Simulation summary

Task: estimate the DFT (r2SCAN) result for a neutral Co-on-Al antisite (next to 6 Al, 6 Co and 2 Ir) in IrCo4Al5 (space group Cmmm) (40-atom cell) (remark: doubtful).
Answer: density of states within about 0.4 eV of the Fermi level 0.331 states/eV per atom, spin polarisation near the Fermi level 15.26 %, net spin moment of the cell 5.951 μB and largest spin moment on one atom 2.160 μB

Q: What does GAM give for P(Sb) in tetragonal Sb1 Sr1 Y1 (space group I4/mmm, #139) (25% P doping)?
A: The density of states within about 0.4 eV of the Fermi level is 1.038 states/eV per atom.

Q: What does MGGAC give for neutral As(Pt) in hexagonal As1 Pt1 Y1 (space group P63/mmc, #194) (36-atom supercell)?
A: The density of states within about 0.4 eV of the Fermi level is 0.300 states/eV per atom.

Q: What does HISS give for Cd(Pd) (site 1 of 2) in D022 NbPd3 (space group I4/mmm, #139) (site fraction 1/27)?
A: The density of states within about 0.4 eV of the Fermi level is 0.346 states/eV per atom.

Task: estimate the AM05+U result for rhombohedral Ba1 Ni4 O8 (space group R-3m, #166).
Answer: density of states within about 0.4 eV of the Fermi level 0.232 states/eV per atom, spin polarisation near the Fermi level 10.87 % and largest spin moment on one atom 1.740 μB

Q: What does DFT (r2SCAN) give for Cu substituting for Pt in orthorhombic PtSi (space group Pnma) (6.25% Cu)?
A: The density of states within about 0.4 eV of the Fermi level is 0.246 states/eV per atom.

Q: What does DFT (r2SCAN) give for rhombohedral Au4 In1 P10 (space group R3m, #160)?
A: The density of states within about 0.4 eV of the Fermi level is 0.262 states/eV per atom.

Q: What does HSE03 give for neutral Se(i) in orthorhombic Bi1 Sc4 Se3 (space group Pmmm, #47) (32-atom supercell)?
A: The density of states within about 0.4 eV of the Fermi level is 0.430 states/eV per atom.